First-principles data

MgCuO2 in P3m1, #156 / r2SCAN / D(E) averaged from about 0.2 eV below to about 0.2 eV above EF: 0.432 states/eV per atom / near-EF spin polarization: -84.65 % / largest local magnetic moment (spin contribution): 0.624 μB
WMoO5 in Amm2, #38, -1.5% (100) biaxial strain, out-of-plane dimension fixed / PBE / D(E) averaged from about 0.2 eV below to about 0.2 eV above EF: 0.332 states/eV per atom / strain energy per atom: 11.79 meV per atom / average of the two in-plane principal stresses (tension taken as positive): -9.282 GPa
Hg2PBr in P3m1, on the lattice of Hg2AsBr / TPSS / D(E) averaged from about 0.2 eV below to about 0.2 eV above EF: 0.289 states/eV per atom / avg. Fermi velocity vF: 5.781 10⁵ m/s
WS3 in Imma, #74, +2% biaxial strain parallel to (010) / PBEsol / D(E) averaged from about 0.2 eV below to about 0.2 eV above EF: 0.587 states/eV per atom / strain energy per atom: 8.208 meV per atom / average of the two in-plane principal stresses (tension taken as positive): 3.665 GPa